two-atom system of uncharged F and Rb in free space, lowest-energy state found, with respect to the isolated atoms; scalar-relativistic Hartree-Fock (remark: not checked against measurements); interaction energy ΔE_int at 1 Å 52.29 eV; interaction energy ΔE_int at 1.1 Å 33.10 eV; interaction energy ΔE_int at 1.2 Å 21.50 eV; interaction energy ΔE_int at 1.3 Å 14.03 eV; interaction energy ΔE_int at 1.4 Å 8.844 eV; interaction energy ΔE_int at 1.5 Å 5.068 eV
two-atom system of uncharged V and Ge in free space, lowest-energy state found, with respect to the isolated atoms; scalar-relativistic CCSD(T) (remark: not checked against measurements); interaction energy ΔE_int at 0.25 Å 7941.3 eV; interaction energy ΔE_int at 0.3 Å 5154.4 eV; interaction energy ΔE_int at 0.35 Å 3541.0 eV; interaction energy ΔE_int at 0.4 Å 2510.4 eV; interaction energy ΔE_int at 0.45 Å 1740.2 eV; interaction energy ΔE_int at 0.5 Å 1232.6 eV